Calculated properties

the reactant complex of the gas-phase protolysis Ir(acac)3 + HCl → Ir(acac)2Cl + Hacac, singlet; Hacac: acetylacetone (enol), acac: acetylacetonate
functional: PBE0-D3(BJ)//ωB97X-D3(BJ)
remark: not checked against measurements
enthalpy at 298 K relative to the separated reactants: -36.5 kJ/mol

the reactant complex of the gas-phase reaction WCl5 + Si(NH2)4 → W(NHSi(NH2)3)Cl4 + HCl, doublet; second reactant: a molecular model of an amino group; surface modeled: silicon nitride
functional: ωB97M-V//ωB97X-D3(BJ)
remark: not checked against measurements; strong spin-orbit coupling is left out
enthalpy at 298 K relative to the separated reactants: -126.8 kJ/mol

the product complex of the gas-phase reaction Hf(CH3)2Cp2 + HOSiH2OSiH2OH → Hf(OSiH2OSiH2OH)(CH3)2Cp + CpH, singlet; second reactant: a molecular model of a pair of neighbouring silanols; surface modeled: silica
functional: r2SCAN-D4//ωB97X-D3(BJ)
remark: not checked against measurements
enthalpy at 298 K relative to the separated reactants: -53.2 kJ/mol

HfI₄···Si(OH)(OSiH₃)₃ reactant complex on the gas-phase pathway to Hf(OH)I₃ + SiI(OSiH₃)₃, singlet; second reactant: a molecular model of a lone silanol; surface modeled: silica
functional: PW6B95-D3(BJ)//ωB97X-D3(BJ)
remark: not checked against measurements
enthalpy at 298 K relative to the separated reactants: -97.0 kJ/mol

intermediate of the gas-phase oxidative addition Ru(Me-amd)2(CO) + H2 → RuH2(Me-amd)2(CO), singlet, with both the old and the new bonds; Me-amd: N,N'-dimethylacetamidinate
functional: PBE0-D3(BJ)//ωB97X-D3(BJ)
remark: not checked against measurements
enthalpy at 298 K relative to the separated reactants: -61.2 kJ/mol

post-reaction complex in the gas-phase reaction of MoCl₅ with SiH(NH₂)₃ to give MoHCl₄ and SiCl(NH₂)₃, doublet; second reactant: a molecular model of a hydride on nitride; surface modeled: silicon nitride
functional: ωB97M-V//ωB97X-D3(BJ)
remark: not checked against measurements
enthalpy at 298 K relative to the separated reactants: -158.3 kJ/mol

product adduct of the vapor-phase abstraction step MoO₂Cl₂ + CH₃ → MoO₂Cl + CH₃Cl, doublet
functional: PBE0-D3(BJ)//ωB97X-D3(BJ)
remark: not checked against measurements
enthalpy at 298 K relative to the separated reactants: -2.0 kJ/mol

product complex of the gas-phase silylation Cu(P(CH3)3)(acac) + SiH4 → Cu(P(CH3)3)(SiH3) + Hacac, singlet; Hacac: acetylacetone (enol), acac: acetylacetonate
functional: PW6B95-D3(BJ)//ωB97X-D3(BJ)
remark: not checked against measurements
enthalpy at 298 K relative to the separated reactants: 38.2 kJ/mol

reactant complex of the gas-phase abstraction Ru(C2H5)Cp(CO)2 + CH3 → Ru(C2H4)Cp(CO)2 + CH4, doublet
functional: PBE0-D3(BJ)//ωB97X-D3(BJ)
remark: not checked against measurements
enthalpy at 298 K relative to the separated reactants: -3.1 kJ/mol

ligand-transfer intermediate in the gas-phase reaction HfCl₄ + AlH(CH₃)₂ → HfHCl₃ + Al(CH₃)₂Cl, singlet, with both the old and the new bonds
functional: PW6B95-D3(BJ)//ωB97X-D3(BJ)
remark: not checked against measurements
enthalpy at 298 K relative to the separated reactants: -103.4 kJ/mol

the product complex of the gas-phase oxygen transfer MoO2I2 + CO → MoOI2 + CO2, singlet
functional: ωB97M-V//ωB97X-D3(BJ)
remark: not checked against measurements; spin-contaminated
enthalpy at 298 K relative to the separated reactants: 31.9 kJ/mol

pre-reactive complex for the protonolysis reaction RuCl₄ + CH₃OH → Ru(CH₃O)Cl₃ + HCl in the gas phase, singlet
functional: r2SCAN-D4//ωB97X-D3(BJ)
remark: not checked against measurements; a ground state's spin is unsure
enthalpy at 298 K relative to the separated reactants: -62.9 kJ/mol